DFT results

PBEsol run on SnSi₆C₃ (Cm, no. 8) finished: calculated band gap = 0.0 eV
PBEsol run on rock salt ScN (Fm3̄m, no. 225), uniaxial [110] strain of +1.2% finished: calculated band gap = 0.0 eV; vs expt.: unstrained ScN (Fm-3m): band gap 0.9 eV
PBE+D3(BJ) run on In₂SeS (Pm, no. 6), uniaxial [100] strain of -1% finished: calculated band gap = 0.6 eV
HSE06@PBE run on NbWReS₆, nanosheet, uniaxially strained in-plane by -1%, normal to a shortest lattice vector (remark: doubtful: the step to a band edge, which was taken from another method's bands, may not hold here) finished: calculated band gap = 1.9 eV